## amorphous InZnO_x (In/Zn = 1/3), O atom (bonded to 1 In and 3 Zn; 3.20 Å from the defect) at interstitial H (charge -1; as H on metal; nearest metals Zn at 1.6 Å, Zn at 1.8 Å, In at 2.2 Å, Zn at 2.6 Å and Zn at 3.4 Å)
r²SCAN results
remark: such values missed their lab check; a learned potential made the glass; usually not the lowest form at this charge; includes a lasting rearrangement of the glass; the sign means little, as η is near 1
¹⁷O quadrupole coupling constant (C_Q): 1.94 MHz
EFG asymmetry parameter η: 1

## amorphous In-Ga oxide (In:Ga = 1:5), O atom (bonded to 3 Ga; 3.41 Å from the defect) at interstitial H (charge -1; as H on metal; nearest metals Ga at 1.5 Å, Ga at 2.8 Å, Ga at 3.1 Å, Ga at 3.3 Å and In at 3.4 Å)
LAK on r²SCAN geometries results
remark: such values missed their lab check; a learned potential made the glass; usually not the lowest form at this charge
¹⁷O quadrupole coupling constant (C_Q): 3.45 MHz

## amorphous InGaZnO_x (In/Ga/Zn molar ratio 2/1/1), O atom (bonded to 1 In, 1 Ga and 1 Zn; 3.07 Å from the defect) at an O vacancy (charge +2; the missing O was bonded to 1 In and 2 Ga; nearest metals Ga at 2.3 Å, In at 2.5 Å, Ga at 2.6 Å, In at 3.1 Å and In at 3.6 Å)
LAK on r²SCAN geometries results
remark: such values missed their lab check; a learned potential made the glass
¹⁷O quadrupole coupling constant (C_Q): 4.93 MHz

## amorphous InGaZnO_x (In/Ga/Zn molar ratio 10/1/1), O atom (bonded to 4 In; 3.04 Å from the defect) at an O vacancy (charge +2; the missing O was bonded to 3 In; nearest metals In at 2.3 Å, In at 2.3 Å, In at 2.5 Å, In at 3.1 Å and In at 3.2 Å)
LAK on r²SCAN geometries results
remark: such values missed their lab check; a learned potential made the glass
¹⁷O quadrupole coupling constant (C_Q): 3.42 MHz

## amorphous InGaZnO₄, O atom (bonded to 2 In and 2 Ga at 1.87 to 2.26 Å), defect-free, quenched sample 8
r²SCAN with semicore states results
remark: such values missed their lab check; a learned potential made the glass
¹⁷O quadrupole coupling constant (C_Q): 1.75 MHz

## amorphous InGaZnO_x (In/Ga/Zn molar ratio 1/1/2), O atom (bonded to 1 In, 1 Ga and 1 Zn; 3.04 Å from the defect) at an O vacancy holding one H (charge -1; as H on metal; the missing O was bonded to 1 In and 2 Zn; nearest metals Zn at 1.9 Å, Zn at 2.3 Å, Zn at 2.9 Å, In at 2.9 Å and Zn at 3.3 Å)
HSE06 on r²SCAN geometries results
remark: such values missed their lab check; a learned potential made the glass; it may ionize in a larger cell; metals trap two of the electrons, and in HSE06 such forms are almost never as stable as charge +1; includes a lasting rearrangement of the glass
¹⁷O quadrupole coupling constant (C_Q): -3.04 MHz

## amorphous InGaZnO_x (In/Ga/Zn molar ratio 4/2/3), O atom (bonded to 1 In, 1 Ga and 1 Zn; 3.73 Å from the defect) at an O vacancy (charge 0; the missing O was bonded to 2 In and 2 Zn; nearest metals In at 2.1 Å, Zn at 2.1 Å, Zn at 2.6 Å, In at 3.2 Å and In at 3.5 Å)
HSE06 on r²SCAN geometries results
remark: such values missed their lab check; a learned potential made the glass; it may ionize in a larger cell; includes a lasting rearrangement of the glass
¹⁷O quadrupole coupling constant (C_Q): 5.05 MHz

## amorphous In-Ga-Zn oxide (In:Ga:Zn = 1:2:1), O atom (bonded to 1 In, 1 Ga and 1 Zn; 2.60 Å from the defect) at an O vacancy holding two H (charge 0; as two H on metals; the missing O was bonded to 1 In, 2 Ga and 1 Zn; nearest metals Zn at 1.9 Å, Ga at 2.0 Å, In at 2.2 Å, Ga at 3.0 Å and Ga at 3.2 Å)
HSE06 on r²SCAN geometries results
remark: such values missed their lab check; a learned potential made the glass; includes a lasting rearrangement of the glass
¹⁷O quadrupole coupling constant (C_Q): 5.29 MHz

## amorphous In-Ga oxide (In:Ga = 2:1), O atom (bonded to 3 In at 2.09 to 2.15 Å), defect-free, quenched sample 1
LAK on r²SCAN geometries results
remark: such values missed their lab check; a learned potential made the glass
¹⁷O quadrupole coupling constant (C_Q): 4.70 MHz

## amorphous InZnO_x (In/Zn = 1/2), O atom (bonded to 4 Zn at 1.97 to 2.02 Å), defect-free, quenched sample 1
HSE06 on r²SCAN geometries results
remark: such values missed their lab check; a learned potential made the glass
¹⁷O quadrupole coupling constant (C_Q): 2.73 MHz

## amorphous InGaZnO_x (In/Ga/Zn molar ratio 3/2/1), O atom (bonded to 2 In and 1 Ga; to 2 In and 2 Ga without the defect; 3.37 Å from the defect) at interstitial H (charge +1; as a hydroxyl; nearest metals Ga at 2.4 Å, Zn at 2.5 Å, Ga at 3.1 Å, In at 3.2 Å and Zn at 3.7 Å)
r²SCAN results
remark: such values missed their lab check; a learned potential made the glass
¹⁷O quadrupole coupling constant (C_Q): 3.40 MHz
EFG asymmetry parameter η: 0.62

## amorphous InZnO_x (In/Zn = 2/1), O atom (bonded to 3 In and 1 Zn; to 2 In and 2 Zn without the defect; 3.01 Å from the defect) at interstitial H (charge -1; as a hydroxyl; nearest metals Zn at 2.3 Å, Zn at 2.5 Å, In at 2.7 Å, In at 2.9 Å and In at 2.9 Å)
r²SCAN results
remark: such values missed their lab check; a learned potential made the glass; it may ionize in a larger cell; metals trap two of the electrons, and in HSE06 such forms are almost never as stable as charge +1; includes a lasting rearrangement of the glass
¹⁷O quadrupole coupling constant (C_Q): -2.72 MHz
EFG asymmetry parameter η: 0.14